Simulation summary

compound  space group  case  functional  remark  result
WMn2  No. 194  Co_Mn (site 1 of 2), 4.17% Co doping  r2SCAN meta-GGA  -  unit-cell parameter a 4.663 angstrom; lattice parameter c 7.715 angstrom; average distance from the dopant site to its 6 nearest neighbors 2.383 angstrom; per-atom volume change ΔV/V0 -0.192 %
Ru2CoNiAl4  No. 139  -  HSE06 hybrid DFT  -  theoretical VBM–CBM gap 0.00 eV
VGaO3  No. 194  In_Ga, on 1 of 8 sublattice sites  r2SCAN meta-GGA  -  unit-cell parameter a 3.217 angstrom; lattice parameter c 11.79 angstrom; average distance from the dopant site to its 5 nearest neighbors 2.041 angstrom; per-atom volume change ΔV/V0 2.140 %
YScCS  P63mc  (11-20) surface, 3.5 Å film  HSE06 hybrid DFT  -  EA 2.00 eV
La3Ti2N6  I4/mmm  -  DFT-LDA  -  D(E) averaged from about 0.4 eV below to about 0.4 eV above EF 0.307 states/eV per atom
La2SbSe (11-20) surface  No. 166  11.1 Å thin film  r2SCAN meta-GGA  -  electron work function 2.84 eV
Sr2CoB2O6  No. 12  La_Sr, on 1 of 6 sublattice sites  HSE06 hybrid DFT  not the ground state  theoretical energy of the lowest unoccupied state relative to the highest occupied state 1.822 eV; total spin moment per cell 8 Bohr magnetons; largest local spin magnetic moment μ_spin 2.700 Bohr magnetons
Ba2SrSeO6  Fm-3m  (110) surface, 8.8 Å film  mBEEF  -  EA 3.05 eV
Ni3CuAl4  No. 47  Va_Al⁰ (next to 4 Cu and 4 Ni), 32-atom cell, μi = μi(pure element)  r2SCAN meta-GGA  -  ΔEf 1.90 eV
Fe5Ni (010) surface  No. 12  3.6 Å thin film  PBEsol+DMFT  not the ground state  largest persistent d-electron local moment in the paramagnet 2.385 Bohr magnetons; largest instantaneous d-electron local moment 2.680 Bohr magnetons
TiBi2 (100) surface  No. 70  4.3 Å thin film  rev-vdW-DF2  doubtful: it includes the strain energy of another functional's geometry  E_surf 0.80 J m-2
LaPtAuSi2  -  film with its surfaces parallel to the (100) planes, thickness: approx. 11 Å, indexing: ordered cell  r2SCAN meta-GGA  -  electron work function 4.13 eV
Cr3Pd2 (110) surface  No. 139  5.9 Å thin film  r2SCAN+SOC  doubtful  E_surf 1.98 J m-2
ScBiS3  P21/m  (100) surface, 18.3 Å film  HSE06 hybrid DFT  -  EA 5.91 eV
Cu2ZnSiS4  No. 7  Ag_Zn, on 1 of 4 sublattice sites  r2SCAN meta-GGA  -  unit-cell parameter a 6.153 angstrom; b lattice parameter 6.408 angstrom; lattice parameter c 9.601 angstrom; average distance from the dopant site to its 4 nearest neighbors 2.479 angstrom; per-atom volume change ΔV/V0 1.178 %
N2H3I3  No. 11  Va_H⁰ (site 1 of 2), 32-site supercell  r2SCAN+D3(BJ)  -  total spin moment per cell 1 Bohr magnetons; largest local spin magnetic moment μ_spin 0.551 Bohr magnetons